{"formula": "Bi4Ge3O12", "sg": "I-43d", "case": "electrons", "xc": "HSE06 with spin–orbit coupling", "peak relaxation-time-normalized power factor at 300 K [×10¹⁰ W/(m K² s)]": 10, "peak relaxation-time-normalized power factor at 600 K [×10¹⁰ W/(m K² s)]": 12, "peak relaxation-time-normalized power factor at 900 K [×10¹⁰ W/(m K² s)]": 13}
{"formula": "beta-arsenic telluride", "xc": "r²SCAN with spin–orbit coupling", "remark": "The undoped crystal's own electrons and holes change the coefficient by 10 μV/K or more up to 10¹⁸ per cm³ at 300 K, up to 10¹⁹ at 600 K and up to 10²⁰ at 900 K, and the second set's often at heavier doping and lower temperature too. Those values, of which some even have their sign reversed, hang on the gap, and on giving electrons and holes the same relaxation time. r2SCAN usually makes a gap too narrow. HSE06 gives these bands a gap of 0.38 eV", "300 K conductivity-to-relaxation-time ratio (undoped) [×10¹⁸ per Ω m s]": 0.059, "600 K conductivity-to-relaxation-time ratio (undoped) [×10¹⁸ per Ω m s]": 1.4, "900 K conductivity-to-relaxation-time ratio (undoped) [×10¹⁸ per Ω m s]": 5.3}